Calculated properties

Crystal & System & Method & Remark & Stable charge across the gap of Si0.75Ge0.25 [e] \\
\hline
Si dangling bond (backed by two Si and one O) with added SH near the interface of SiO2 on Si0.75Ge0.25(001) strained to Si & z = 0.8 Å into Si0.75Ge0.25, with z = 0 at interface 2 & HSE06 & one site in one model; shallow levels aren't counted; a lower structure may be missing & 0.00 \\